DFT results

| formula | symmetry | case | functional | remark | result |
|---|---|---|---|---|---|
| Ba3CaSi8 | R32 | gap: own, wavelength: 193, period: 100, width: 30, height: 150 | Meep, on r2SCAN | - | wire-grid polarizer extinction ratio at 193 nm 11.5 dB; WGP transmittance at 193 nm 28 % |
| orthorhombic As$_2$SSc$_3$ | Immm | - | Meep, on r2SCAN+rVV10 | - | wire-grid polarizer extinction ratio at 193 nm 24.0 dB; WGP transmittance at 193 nm 28 % |
| ilmenite-type MnSnO3 | R-3 | - | Meep, on r2SCAN+U with the gap of HSE06 | - | wire-grid polarizer extinction ratio at 193 nm 14.2 dB; WGP transmittance at 193 nm 46 % |
| hexagonal InN$_2$Zr$_3$ | P6$_3$/mmc | gap: HSE06, wavelength: 193, period: 100, width: 30, height: 150 | an index that was given by hand | with an index that was given by hand | wire-grid polarizer extinction ratio at 193 nm 15.8 dB; WGP transmittance at 193 nm 26 %; refractive index n of the film at 193 nm 1.42; film extinction coefficient at 193 nm 1.52 |
| tetragonal spinel Mn$_2$O$_4$Zn | - | gap: G0W0, wavelength: 193, period: 100, width: 30, height: 150 | Meep, on r2SCAN+U with the gap of VASP's G₀W₀@r2SCAN | - | wire-grid polarizer extinction ratio at 193 nm 43.8 dB; WGP transmittance at 193 nm 28 % |
| cubic MgSi$_2$ | P4$_3$32 | - | Meep, on r2SCAN | - | wire-grid polarizer extinction ratio at 193 nm 10.1 dB; WGP transmittance at 193 nm 30 % |
| tetragonal CuGaSe$_4$Zn$_2$ | I-4 | - | Meep, on r2SCAN with the gap of HSE06 | - | wire-grid polarizer extinction ratio at 193 nm 32.2 dB; WGP transmittance at 193 nm 23 % |
| Sc2SiI2 | R-3m | gap: own, wavelength: 193, period: 100, width: 30, height: 150 | Meep, on r2SCAN | - | wire-grid polarizer extinction ratio at 193 nm 20.8 dB; WGP transmittance at 193 nm 31 % |
| orthorhombic AlCa$_2$CrO$_5$ | Ima2 | - | Meep, on r2SCAN with the gap of HSE06 | - | wire-grid polarizer extinction ratio at 193 nm 5.7 dB; WGP transmittance at 193 nm 69 % |
| orthorhombic ordered MgTe$_{0.25}$Se$_{0.75}$ | Pmn2$_1$ | - | Meep, on r2SCAN with the gap of HSE06 | - | wire-grid polarizer extinction ratio at 193 nm 29.2 dB; WGP transmittance at 193 nm 27 % |
| tetragonal GaNbO$_6$Sr$_2$ | I4/m | gap: HSE06, wavelength: 193, period: 100, width: 30, height: 200 | Meep, on r2SCAN+U with the gap of HSE06 | - | wire-grid polarizer extinction ratio at 193 nm 55.2 dB; WGP transmittance at 193 nm 19 % |
| tetragonal Ag$_2$BGaSe$_4$ | I-4 | gap: HSE06, wavelength: 193, period: 100, width: 30, height: 150 | an index that was given by hand | with an index that was given by hand | wire-grid polarizer extinction ratio at 193 nm 28.3 dB; WGP transmittance at 193 nm 27 %; refractive index n of the film at 193 nm 2.14; film extinction coefficient at 193 nm 1.75 |
| rhombohedral Cu$_3$NaTe$_2$ | R-3m | - | Meep, on r2SCAN with the gap of HSE06 | - | wire-grid polarizer extinction ratio at 193 nm 23.4 dB; WGP transmittance at 193 nm 31 % |
| monoclinic MoO$_6$Y$_2$ | - | - | Meep, on r2SCAN+U with the gap of HSE06 | - | wire-grid polarizer extinction ratio at 193 nm 20.7 dB; WGP transmittance at 193 nm 37 % |
| hexagonal As | P6$_3$/mmc | - | Meep, on r2SCAN+D4 with the gap of HSE06 | - | wire-grid polarizer extinction ratio at 193 nm 24.9 dB; WGP transmittance at 193 nm 31 % |
| tetragonal CuO$_6$Sr$_2$Te | I4/m | - | Meep, on r2SCAN+U with the gap of HSE06 | - | wire-grid polarizer extinction ratio at 193 nm 12.7 dB; WGP transmittance at 193 nm 49 % |
| NiAs-type VP | P63/mmc | - | Meep, on r2SCAN | - | wire-grid polarizer extinction ratio at 193 nm 22.5 dB; WGP transmittance at 193 nm 30 % |
| V | Im-3m | - | Meep, on r2SCAN | - | wire-grid polarizer extinction ratio at 193 nm 7.1 dB; WGP transmittance at 193 nm 27 % |
| PtInGe | P4/nmm | - | Meep, on r2SCAN | - | wire-grid polarizer extinction ratio at 193 nm 20.0 dB; WGP transmittance at 193 nm 30 % |
| orthorhombic In$_2$Pt$_2$Sc | Pmmn | - | Meep, on r2SCAN+rVV10 | - | wire-grid polarizer extinction ratio at 193 nm 18.5 dB; WGP transmittance at 193 nm 29 % |
| monoclinic Cd$_2$Co$_3$O$_8$ | C2/m | gap: own, wavelength: 193, period: 100, width: 30, height: 150 | Meep, on r2SCAN | - | wire-grid polarizer extinction ratio at 193 nm 14.3 dB; WGP transmittance at 193 nm 25 % |
| pseudowollastonite-type BaGeO$_3$ | - | - | Meep, on r2SCAN with the gap of HSE06 | - | wire-grid polarizer extinction ratio at 193 nm 3.9 dB; WGP transmittance at 193 nm 76 % |
| GaGeO3 | P-31m | - | Meep, on r2SCAN with the gap of HSE06 | - | wire-grid polarizer extinction ratio at 193 nm 12.5 dB; WGP transmittance at 193 nm 49 % |
| Pd6S | P-31c | - | Meep, on r2SCAN | - | wire-grid polarizer extinction ratio at 193 nm 14.1 dB; WGP transmittance at 193 nm 25 % |